* the gas-phase dissociative electron attachment e⁻ + Hf(EtCp)(NMe2)2 → Hf(NMe2)2 + EtCp⁻: ωB97M-V//ωB97X-D3(BJ) (remark: not checked against measurements) thermochemical threshold E<sub>th</sub>(0 K) 2.51 eV
* bare Mo(110), reaction IMe → C5H7N2* + H* (by C-H scission; IMe = 1,3-dimethylimidazol-2-ylidene), 1.12 nm² cell: RPBE//r2SCAN+rVV10 (remark: r2SCAN+rVV10 missed its lab check on barriers) reaction barrier from the adsorbed state 1.09 eV, E<sub>TS</sub> − E(separated reactants) -0.53 eV
* the gas-phase ion-pair formation e⁻ + ZnMeEt → ZnMe⁻ + C2H5⁺ + e⁻: r2SCAN-D4//ωB97X-D3(BJ) (remark: not checked against measurements) thermochemical threshold E<sub>th</sub>(0 K) 10.20 eV
* baddeleyite-type hafnium(IV) oxide, B at the Hf position (B<sub>Hf</sub>), charge 0, spin 1/2, about C1 symmetry, nucleus: Hf with 7 O at 2.03 to 2.20 Å, 2.18 Å from the atom with the most spin: PBEsol on HSE06 geometries net unpaired spin inside the atomic Voronoi polyhedron -0.010 electrons
* gas-phase dipolar dissociation e⁻ + ReO → Re⁺ + O⁻ + e⁻: r2SCAN-D4//ωB97X-D3(BJ) (remark: not checked against measurements; a ground state's spin is unsure; lacks the spin-orbit correction) thermochemical threshold E<sub>th</sub>(0 K) 11.34 eV
* clean Ru(0001), reaction [C6H5N]H* + Ru(EtCp)(NC4H4) → [C6H5N]Ru(NC4H4)* + EtCpH (Ru(EtCp)(NC4H4) = (ethylcyclopentadienyl)(pyrrolyl)ruthenium) at a full inhibitor layer of aniline (bound by aniline → C6H6N* + ½ H2; 1.9 per nm²), 1.57 nm² cell, gas at 10 Pa: transition-state theory on r2SCAN+rVV10 (remark: not checked against measurements; a higher saddle may lie on the way; other bonds change too; with estimated vibrations) log10 of the pre-exponential factor for the reaction from the adsorbed state in s⁻¹ at 250 °C 13.1, log10 of the forward rate constant from the adsorbed state (s⁻¹) at 250 °C -5.0
* an extra P atom in amorphous TiN, relaxed from the largest voids, mean over sites: PBEsol on r2SCAN geometries (remark: not checked against measurements; a learned potential made the glass) solution energy relative to bulk P -0.41 eV
* diffusion of the interstitial H in bulk L12 Al3Sc: RPBE (remark: not checked against measurements) activation barrier for migration 0.14 eV
* amorphous InGaZnO4 with 6.9 OH per nm², reaction [C6H6N]* + HfCl4 → Cl* + [C6H6N]HfCl3 at a full inhibitor layer of aniline (bound by aniline + OH* → C6H6N* + H2O; 4.3 per nm²), 1.16 nm² cell: HSE06-D3(BJ)//r2SCAN+rVV10 (remark: not checked against measurements; one patch of a glass that a learned potential made; the slab has a lower form) E<sub>TS</sub> − E(separated reactants) 0.61 eV, reaction barrier from the adsorbed state 1.28 eV, E(adsorbed products) − E(separated reactants) 0.35 eV, ΔE<sub>r</sub> for non-interacting reactants going to non-interacting products 0.35 eV
* one carbon atom introduced into the amorphous W<sub>2</sub>N structure, in one cell, at the highest saddle of the easiest endless path, with nearby atoms W 2.04, W 2.05, W 2.09, W 2.13, W 2.50 Å away, without zero-point energy: RPBE on rescaled r2SCAN geometries (remark: not checked against measurements; for H in metallic glasses such barriers are mostly above the measured ones; a learned potential made the glass) activation energy of permeation (per atom, from diamond) 1.87 eV, E<sub>a</sub> for diffusion 3.21 eV
* Au2Be in I4/mmm, r2SCAN structure: r2SCAN+SOC + Boltzmann transport with a constant mean free path (remark: the same calculation in r2SCAN missed its lab check; the mean Hall coefficient's sign depends on the scattering that is assumed) low-field Hall coefficient R<sub>0</sub> for H ∥ a at T = 295 K -0.590 ×10⁻¹⁰ m³/C, low-field ordinary R<sub>H</sub> (295 K, H ∥ c) -0.240 ×10⁻¹⁰ m³/C, ordinary Hall coefficient R<sub>0</sub> in the weak-field limit at 295 K, averaged over directions (negative for electron-like carriers) -0.474 ×10⁻¹⁰ m³/C
* pristine monoclinic ZrO<sub>2</sub>(-111), surface Zr atom (bonded to 6 O, and to O of the adsorbate; 1.3 Å below the adsorbate-free surface's top heavy atom) beside intact adsorbed MeOH, coverage 0.75 per nm²: r2SCAN+rVV10 length of the shortest zirconium–oxygen bond 2.10 Å, Zr-O bond length (max) 2.22 Å, Zr(surface)-O(adsorbate) bond distance 2.26 Å
* amorphous Si3N4 with 4.3 NH2 and 4.3 NH per nm², MoO2Cl2 adsorbed on a full inhibitor layer of 1,2,4-triazole (bound by triazole + NH2* → C2H2N3* + NH3; 3.4 per nm²), 1.16 nm² cell, gas at 10 Pa: transition-state theory on r2SCAN+rVV10 (remark: not checked against measurements; one patch of a glass that a learned potential made; the slab has a lower form; with estimated vibrations) base-10 logarithm of the equilibrium fractional coverage of the intact adsorbate at 400 °C, without reactions -4.1
* CaF2 in Fm-3m, interstitial B, with the pure elements as reservoirs: HSE (remark: a lower state may be missing; not checked against measurements) E<sub>form</sub> (E<sub>F</sub> at midgap) 3.09 eV, lowest-formation-energy charge state at midgap 3 e, formation energy in the +3 charge state with the Fermi level at the valence band maximum -11.08 eV, formation energy in the +1 charge state with the Fermi level at the valence band maximum 0.37 eV, formation energy in the 0 charge state with the Fermi level at the valence band maximum 6.96 eV, formation energy in the -1 charge state with the Fermi level at the valence band maximum 14.10 eV
* first intermediate in the aqueous cleavage of the Hf-O bond of Hf(OH)3-OTi(OH)3 (a cluster model of doped or mixed HfO2) by H3PO4, 3 further explicit waters, etchant at 1 mol/L, a path on which the metal first binds the new group; at this point: with the bond whole and a new group other than water on the metal: B3LYP-D4/C-PCM internuclear distance of the scissile Hf–O bond to the leaving group 2.060 Å
* the gas-phase reaction Al(CH3)3 + Si(OH)(CH3)(OSiH3)2 → Al(OSi(CH3)(OSiH3)2)(CH3)2 + CH4, second reactant: a molecular model of a silanol beside a methyl; surface modeled: a low-k organosilicate: r2SCAN-D4//ωB97X-D3(BJ) (remark: not checked against measurements; the new group bends back onto the metal, which a surface may not allow) Δ<sub>r</sub>H(298 K) -186.4 kJ/mol
* amorphous HfO<sub>2</sub> on an amorphous InGaZnO<sub>4</sub> substrate, O atom (bonded to 1 H at 0.97 Å, 1 Zn at 2.03 Å and 2 In at 2.12 to 2.33 Å; bonded to the added H; 5.4 Å into the amorphous InGaZnO4 from the interface) at Al on Ga's site with added H (charge +1; 6.1 Å into the amorphous InGaZnO4 from the interface) in a stack: HSE (remark: one small model of the interface) ground-state IAO charge of O -0.85 e
* second transition state in the aqueous cleavage of the Si-N bond of Si(OH)3-NH2 (a cluster model of silicon nitride) by HF with H3PO4, 3 further explicit waters, etchant at 1 mol/L, its parts already together, associative path; at this point: Si-N breaks: B3LYP-D4/C-PCM internuclear distance of the scissile Si–N bond to the leaving group 2.831 Å, imaginary frequency (absolute value) 159 cm-1
* (112) slab of tetragonal WSi<sub>2</sub> with one F atom substituted at the W site 5.1 Å below its Si-terminated surface, F relaxes off the site: rev-vdW-DF2 (remark: this method missed its lab check on pure metals) reaction energy for substituting F for W, consuming HF(g) and yielding ½ H<sub>2</sub>(g) and W(s) 3.56 eV
* aqueous wet-etch step in which two HF together break the Zr-O bond of the ZrO<sub>2</sub> model Zr(OH)<sub>3</sub>-OZr(OH)<sub>3</sub>, 3 further explicit waters, etchant at 1 mol/L, its parts already together, a path on which the metal first binds the new group: r2SCAN-D4/SMD//B3LYP-D4 (remark: this method missed its lab check; the change with temperature is unreliable; the metal has fewer neighbors than in many solids, so may react far more easily than its film; the metal may hold too few waters; ωB97M-V's barriers on metals are below measured ones; forms with a further bridge, which can be much lower, were left out) log10 of the reaction rate per bond in 1/s from the Eyring equation at 80 °C with the preassociated etchant complex at 1 M 6.0
* sapphire (aluminum(III) oxide), Ga at an interstitial site (Ga<sub>i</sub>), in the lowest form on its migration path: r²SCAN (remark: a rival form or path lies close; not checked against measurements) relaxation volume of the defect with charge +3, electron chemical potential at the VBM 16.1 Å^3, Ω<sub>rel</sub> for q = +3 with E<sub>F</sub> at the conduction-band minimum 40.0 Å^3
* zinc-blende carborundum, Ga at the Si position (Ga<sub>Si</sub>), in its lowest form at each charge: HSE (remark: not checked against measurements) ΔE^f (q = -1, E<sub>F</sub> = E<sub>v</sub>, hydrostatic, ΔV/V<sub>0</sub> = -1.5%) 101 meV, ΔE^f (q = -1, E<sub>F</sub> = E<sub>v</sub>, hydrostatic, ΔV/V<sub>0</sub> = +1.5%) -100 meV, change in defect formation energy at -2% biaxial strain in the (001) plane, most favorable orientation, charge state -1, Fermi level at the VBM 87 meV, change in defect formation energy at +2% biaxial strain in the (001) plane, most favorable orientation, charge state -1, Fermi level at the VBM -333 meV, formation energy at -1% strain under [110] uniaxial stress relative to the unstrained crystal, charge state -1, energetically most favourable orientation, Fermi level at the valence band maximum -23 meV, formation energy at +1% strain under [110] uniaxial stress relative to the unstrained crystal, charge state -1, energetically most favourable orientation, Fermi level at the valence band maximum -88 meV
* lithium metaniobate (LiNbO<sub>3</sub>) in R3c, LiNbO3-type structure, in biaxial tension in (0001), equal strains in the plane, free along its normal: r²SCAN (remark: on a k-mesh that may miss the band edges; past the first instability in r2SCAN) calculated energy gap E<sub>g</sub> at biaxial strain ε = 6% 3.79 eV, calculated energy gap E<sub>g</sub> at biaxial strain ε = 8% 3.71 eV, calculated energy gap E<sub>g</sub> at biaxial strain ε = 8.5% 3.68 eV, calculated energy gap E<sub>g</sub> at biaxial strain ε = 9% 3.66 eV, calculated energy gap E<sub>g</sub> at biaxial strain ε = 10% 3.60 eV, calculated energy gap E<sub>g</sub> at biaxial strain ε = 12% 3.32 eV
* gaseous SOF, name: fluorooxosulfur: ωB97M-V//ωB97X-D3(BJ) E(cation//cation) − E(cation//neutral) -0.30 eV, E(anion//anion) − E(anion//neutral) -0.31 eV